Calculated properties

Formula	Theory	d(ad–Cu), shortest, most stable site [Å]	Height above the topmost atom of the clean surface at the most stable adsorption site [Å]	Bader charge at the most stable site [e]	abs(μ_spin) on the adatom (Hirshfeld, lowest site) [Bohr magnetons]
isolated Hf adatom on Cu(100)	r²SCAN+rVV10	2.50	1.74	1.08	0.00